Zr4HfSiN2 (P-6m2), (0001) biaxial strain, ε = -1.2%
functional: r2SCAN+SOC
mean density of states in a window of roughly ±0.2 eV centred on E_F: 0.547 states/eV per atom
strain energy per atom: 4.597 meV per atom
avg. in-plane stress (+ = tension): -3.724 GPa

SnCd2S2Se (I4mm)
functional: DFT (PBEsol)
mean density of states in a window of roughly ±0.2 eV centred on E_F: 0.167 states/eV per atom

Li2Pt2Ga (Immm)
functional: r2SCAN meta-GGA
mean density of states in a window of roughly ±0.2 eV centred on E_F: 0.223 states/eV per atom

TiPd4Ge3 (I4/mmm)
functional: HSE06 hybrid DFT
mean density of states in a window of roughly ±0.2 eV centred on E_F: 0.288 states/eV per atom
polycrystalline shear modulus in the Voigt-Reuss-Hill approximation: 23.92 GPa
E_VRH: 68.13 GPa
elastic stiffness constant C11: 206.4 GPa
elastic stiffness constant C12: 126.3 GPa
elastic stiffness constant C13: 129.2 GPa

PtZn2Ga (P6_3/mmc)
functional: DFT-LDA
remark: doubtful: the k-mesh, or the interpolation on it, may be too coarse
mean density of states in a window of roughly ±0.2 eV centred on E_F: 0.219 states/eV per atom

CuSnS3 (R-3)
functional: r2SCAN+rVV10
mean density of states in a window of roughly ±0.2 eV centred on E_F: 0.645 states/eV per atom

HfWNbC3 (P3m1), at the lattice parameters of TiWNbC3
functional: HSE06 hybrid DFT
mean density of states in a window of roughly ±0.2 eV centred on E_F: 0.243 states/eV per atom

La4RhAg3 (Pmm2), (100) biaxial strain, ε = -1.5%
functional: DFT (PBEsol)
mean density of states in a window of roughly ±0.2 eV centred on E_F: 0.938 states/eV per atom
strain energy per atom: 2.803 meV per atom
avg. in-plane stress (+ = tension): -1.052 GPa

BaSr4Sc (Amm2)
functional: optB88-vdW
mean density of states in a window of roughly ±0.2 eV centred on E_F: 1.912 states/eV per atom

CoRuNi4Zn2C2 (I4/mmm)
functional: rMS-RPBEl
mean density of states in a window of roughly ±0.2 eV centred on E_F: 0.522 states/eV per atom

YPtP (P-6m2)
functional: DFT-LDA
mean density of states in a window of roughly ±0.2 eV centred on E_F: 0.396 states/eV per atom
⟨v_F⟩: 5.298 10⁵ m/s

Nb2CoAl4 (Cm)
functional: HSE06 hybrid DFT
mean density of states in a window of roughly ±0.2 eV centred on E_F: 0.228 states/eV per atom
spin polarization near E_F: 11.43 %
largest local spin magnetic moment μ_spin: 1.862 μB

K2AlF6 (P-3m1), at a pressure of 5 GPa
functional: WC
mean density of states in a window of roughly ±0.2 eV centred on E_F: 1.355 states/eV per atom

Au2CdGeS4 (Amm2)
functional: PBEsol+D3(BJ)
mean density of states in a window of roughly ±0.2 eV centred on E_F: 0.207 states/eV per atom

TaW2S4Se2 (P3m1), (0001) biaxial strain, ε = +2.25%
functional: r2SCAN meta-GGA
mean density of states in a window of roughly ±0.2 eV centred on E_F: 0.270 states/eV per atom

MoTiTe4 (P2/m)
functional: GAM
remark: doubtful: a missing or small moment may come from starting with too little spin, or none
mean density of states in a window of roughly ±0.2 eV centred on E_F: 0.776 states/eV per atom